Calculations on the band of the O-H stretch of hydrogen-bonded OH bonded to Si (one mode per cell) at the reacting site before the step O-MoOCl3* + H2O → O-MoOCl2(OH)* + HCl (earlier: MoOCl4 binds at O-H and loses Cl as HCl) on hydroxylated α-cristobalite SiO₂(101) (single silanols, 4.9 OH/nm²) (1.6 nm² supercell) with rev-vdW-DF2 (remark: such values missed their lab check in r2SCAN+rVV10) yield a harmonic wavenumber of 3521 cm-1.